Calculations on CdHg3Se4 (I-42m) with PBEsol yield a G_VRH of 14.54 GPa, a polycrystalline Young's modulus (Hill) of 39.89 GPa, an elastic constant C11 of 61.97 GPa, an elastic constant C12 of 46.47 GPa, an elastic constant C13 of 46.51 GPa and an elastic constant C33 of 62.04 GPa. Calculations on Au4La (I4/mmm) with PET-MAD-S 1.6 (machine-learned potential) yield a G_VRH of 15.01 GPa, a polycrystalline Young's modulus (Hill) of 42.86 GPa, an elastic constant C11 of 145.1 GPa, an elastic constant C12 of 93.29 GPa, an elastic constant C13 of 71.27 GPa and an elastic constant C33 of 137.1 GPa. With SevenNet-l3i5 (machine-learned potential), we obtain for Ba4SO3 (Cmce) a G_VRH of 20.88 GPa, a polycrystalline Young's modulus (Hill) of 55.07 GPa, a largest normal-mode wavenumber at the simulation cell's Brillouin-zone center of 349.3 1/cm, an alloy formation enthalpy from the P63/mmc parent compounds BaO and BaS of 97.45 meV per atom, a Poisson's ratio from the Hill-averaged bulk and shear moduli of 0.319 and a polycrystalline longitudinal elastic wave velocity vl of 3.857 km s⁻¹. With PET-OMat-S+D3(BJ) (machine-learned potential), we obtain for Ir3CoSb4P4 (P1) a G_VRH of 87.99 GPa, a polycrystalline Young's modulus (Hill) of 222.1 GPa, a largest normal-mode wavenumber at the simulation cell's Brillouin-zone center of 472.1 1/cm, an alloy formation enthalpy from the P21/c parent compounds IrSbP and CoSbP of 17.62 meV per atom, a Poisson's ratio from the Hill-averaged bulk and shear moduli of 0.262 and a polycrystalline longitudinal elastic wave velocity vl of 5.311 km s⁻¹. Calculations on NiCo4Fe (P3m1) with MEAM (force field) yield a G_VRH of 84.49 GPa, a polycrystalline Young's modulus (Hill) of 222.9 GPa, an elastic constant C11 of 318.9 GPa, an elastic constant C12 of 149.8 GPa, an elastic constant C13 of 138.0 GPa and an elastic constant C33 of 360.3 GPa. Calculations on Ni5Pt3Mn2 (P4/mmm) with SevenNet-0 (machine-learned potential) yield a G_VRH of 72.67 GPa, a polycrystalline Young's modulus (Hill) of 196.3 GPa, an elastic constant C11 of 378.5 GPa, an elastic constant C12 of 142.0 GPa, an elastic constant C13 of 184.9 GPa and an elastic constant C33 of 232.6 GPa. Calculations on Ni2Ti (P63/mmc) with PET-OMat-S (machine-learned potential) yield a G_VRH of 64.26 GPa, a polycrystalline Young's modulus (Hill) of 172.6 GPa, an elastic constant C11 of 300.1 GPa, an elastic constant C12 of 125.4 GPa, an elastic constant C13 of 120.4 GPa and an elastic constant C33 of 312.6 GPa. Calculations on GaRuSr4O8 (Cmmm) with SevenNet-l3i5 (machine-learned potential) (remark: not the ground state) yield a G_VRH of 51.67 GPa, a polycrystalline Young's modulus (Hill) of 134.3 GPa and a Poisson's ratio from the Hill-averaged bulk and shear moduli of 0.300. With vdW-DF-cx, we obtain for Zn2HgCdS4 (I-4) a G_VRH of 21.16 GPa, a polycrystalline Young's modulus (Hill) of 57.17 GPa, a largest normal-mode wavenumber at the simulation cell's Brillouin-zone center of 316.6 1/cm, an alloy formation enthalpy from the I-42d parent compounds HgZnS2 and CdZnS2 of -0.353 meV per atom, a Poisson's ratio from the Hill-averaged bulk and shear moduli of 0.351 and a polycrystalline longitudinal elastic wave velocity vl of 4.196 km s⁻¹. With PBEsol, we obtain for Al5Sc3Y16O36 (P1) a G_VRH of 58.78 GPa, a polycrystalline Young's modulus (Hill) of 152.9 GPa, a largest normal-mode wavenumber at the simulation cell's Brillouin-zone center of 874.4 1/cm, an alloy formation enthalpy from the P21/c parent compounds Y4Al2O9 and Y4Sc2O9 of 14.28 meV per atom, a Poisson's ratio from the Hill-averaged bulk and shear moduli of 0.301 and a polycrystalline longitudinal elastic wave velocity vl of 6.732 km s⁻¹. Calculations on ordered GeTe0.75Se0.25 (R-3m) with rVV10 yield a G_VRH of 17.24 GPa, a polycrystalline Young's modulus (Hill) of 42.76 GPa, an elastic constant C11 of 82.49 GPa, an elastic constant C12 of 21.65 GPa, an elastic constant C13 of 15.01 GPa and an elastic constant C33 of 24.06 GPa. Calculations on AgSrSbSe3 (P21/m) with PBEsol yield a G_VRH of 21.38 GPa, a polycrystalline Young's modulus (Hill) of 54.96 GPa, a largest normal-mode wavenumber at the simulation cell's Brillouin-zone center of 171.9 1/cm, a Poisson's ratio from the Hill-averaged bulk and shear moduli of 0.285, a polycrystalline longitudinal elastic wave velocity vl of 3.450 km s⁻¹ and a speed of sound (shear waves, polycrystal) of 1.891 km s⁻¹.